First-principles data

Task: estimate the r2SCAN meta-GGA result for Sr2CaO3 in Fddd, #70.
Answer: hole mass (along b) 1.1 m_e, hole mass (along c) 1.7 m_e and hole mass (along a) 1.7 m_e

Task: estimate the r2SCAN+rVV10 result for LaI2F in P63/mmc.
Answer: hole mass (in the ab plane) 1.4 m_e and hole mass (along c) 2.7 m_e

Q: What does r2SCAN meta-GGA give for Ta2Co2InSb in I-42d, #122?
A: The hole mass (in the ab plane) is 0.51 m_e and the hole mass (along c) is 2.3 m_e.

Task: estimate the r2SCAN+rVV10 result for TaMoS4 in Cm, #8.
Answer: hole mass (along c) 0.69 m_e, hole mass (along b) 0.74 m_e and hole mass (normal to the bc plane) 15 m_e

Task: estimate the r2SCAN+rVV10 result for GaCrTe3 in P21/m.
Answer: hole mass (along b) 0.19 m_e, hole mass (at 4° from the normal to the bc plane) 1.1 m_e and hole mass (at 4° from c) 4.0 m_e

Q: What does r2SCAN meta-GGA give for Na3DyY2S6 in C2/m, #12?
A: The hole mass (along b) is 0.88 m_e, the hole mass (along a) is 0.88 m_e and the hole mass (normal to the ab plane) is 2.2 m_e.

Task: estimate the r2SCAN meta-GGA result for Na3SnSiO4(BO3) in P21/m, #11.
Answer: hole mass (at 29° from [101]) 15 m_e, hole mass (along [10−1]) 30 m_e and hole mass (along b) 31 m_e

Q: What does r2SCAN+rVV10 give for Rb2SmErS4 in P2/m, #10?
A: The hole mass (along a) is 0.63 m_e, the hole mass (along b) is 0.63 m_e and the hole mass (normal to the ab plane) is 4.1 m_e.